| compound | space group | system | functional | remark | result |
|---|---|---|---|---|---|
| Ti2Zn | P-62m | on the lattice of Ti2Al | DFT (r2SCAN) | - | ρ$_{0λ}$ along c 14.75 10⁻¹⁶ Ω m² |
| hcp Ni | P63/mmc | - | DFT (LDA) | - | lowest zone-centre optic mode frequency (negative when imaginary) 162.3 1/cm |
| Rb3LaI6 | C2/m | - | DFT (r2SCAN) | without LO-TO splitting | highest-frequency Γ mode without LO–TO splitting 135 1/cm |
| TiRh$_2$Zn | Fm$\bar{3}$m, #225 | - | hybrid DFT (HSE06) | doubtful: it includes the strain energy of another functional's geometry | heat of formation -1.0 eV atom⁻¹ |
| Ga5AlAs6 | C222 | - | DFT-PBEsol | - | longitudinal acoustic velocity (polycrystalline average) 5.017 km s⁻¹; polycrystalline transverse sound velocity 2.908 km s⁻¹; Debye temperature Θ$_D$ from the average sound velocity 339.4 K |
| CdY2Ag | P4/mmm | -2.4% biaxial strain in the (001) plane | DFT-PBEsol | - | V/N 24 A^3/atom |
| W6AlGa2C3 | Cm | - | hybrid DFT (HSE06) | - | DOS near E$_F$ (about ±0.4 eV) 0.483 states/eV per atom; highest Γ-point phonon frequency of the simulation cell 735.9 1/cm |
| ordered Zr$_{0.5}$Ti$_{0.5}$As | P6$_3$mc, #186 | - | hybrid DFT (HSE06) | - | V/N 19 A^3/atom |
| ordered Sr$_{0.5}$Ca$_{0.5}$RuSi$_{0.25}$Ge$_{0.75}$ | I4mm, #107 | (001) biaxial strain, ε = +0.8% | MS-B86bl | - | DOS near E$_F$ (about ±0.4 eV) 0.395 states/eV per atom |
| AuGa2AlAs4 | I-42m | - | PET-OMAD-S (machine-learned potential) | - | bulk modulus B$_0$ 68 GPa |
| HgGa$_4$As$_4$S | R3m, #160 | - | hybrid DFT (HSE06) | - | calculated smallest valence-to-conduction band gap at the same k-point 1.134 eV |
| ordered In$_{0.25}$Al$_{0.75}$P$_{0.25}$As$_{0.75}$ | Pmm2, #25 | at 4 GPa | DFT-PBEsol | - | calculated E$_{gap}$ 1.1 eV |
| La$_6$N$_2$O$_2$Se$_3$S | Cm, #8 | - | DFT-PBEsol | - | V/N 23 A^3/atom |
| ordered Hf$_{0.5}$Zr$_{0.5}$GeAs | P4mm, #99 | - | hybrid DFT (HSE06) | - | DOS near E$_F$ (about ±0.2 eV) 0.270 states/eV per atom; Hill-averaged shear modulus G$_H$ 73.80 GPa; Hill-averaged Young's modulus 184.1 GPa; elastic stiffness coefficient c$_{11}$ 220.7 GPa; elastic stiffness coefficient c$_{12}$ 77.36 GPa; elastic stiffness coefficient c$_{13}$ 62.71 GPa |
| B$_7$P$_3$As$_2$Sb$_2$ | R3m, #160 | - | DFT-PBEsol | - | Hill-averaged shear modulus G$_H$ 120.0 GPa; Hill-averaged Young's modulus 278.5 GPa; elastic stiffness coefficient c$_{11}$ 305.8 GPa; elastic stiffness coefficient c$_{12}$ 55.75 GPa; elastic stiffness coefficient c$_{13}$ 42.44 GPa; elastic stiffness coefficient c$_{33}$ 339.7 GPa |
| ordered Na$_{0.5}$Li$_{0.5}$CdI$_3$ | Cm, #8 | - | PBEsol+D3 | doubtful | m$_h$* (harmonic average over directions) 0.721 m_e |
| NbW$_5$V$_2$ | I4/mmm, #139 | - | hybrid DFT (HSE06) | without LO-TO splitting | highest-frequency Γ mode without LO–TO splitting 296 1/cm |
| LiClF$_6$ | R$\bar{3}$, #148 | - | DFT-PBEsol | doubtful: it relaxed to a cell whose proportions differ from the given one's by over 8% | Hill-averaged shear modulus G$_H$ 4.72 GPa; Hill-averaged Young's modulus 11.83 GPa; elastic stiffness coefficient c$_{11}$ 7.45 GPa; elastic stiffness coefficient c$_{12}$ 2.90 GPa; elastic stiffness coefficient c$_{13}$ 4.35 GPa; elastic stiffness coefficient c$_{33}$ 58.90 GPa |
| HfNb3Si2C6 | P3m1 | - | WC | - | heat of formation 0.1 eV atom⁻¹ |
| PbIn4P4Se | R3m | - | hybrid DFT (HSE06) | - | calculated E$_{gap}$ 0.9 eV |
| AlB$_3$N$_4$ | Pm, #6 | - | hybrid DFT (HSE06) | - | calculated smallest valence-to-conduction band gap at the same k-point 4.933 eV |
| AuInPd$_2$ | P4/mmm, #123 | - | PET-OMat-S (machine-learned potential) | - | lowest zone-centre optic mode frequency (negative when imaginary) 98.19 1/cm |
| MgY$_2$Ag | Fm$\bar{3}$m, #225 | - | AM05 | - | DOS near E$_F$ (about ±0.2 eV) 1.214 states/eV per atom; Fermi velocity averaged over the Fermi surface 2.452 10⁵ m/s |
| CaPd$_2$Sn | P4/mmm, #123 | - | r²SCAN+SOC | - | DOS near E$_F$ (about ±0.2 eV) 0.339 states/eV per atom; Fermi velocity averaged over the Fermi surface 7.079 10⁵ m/s |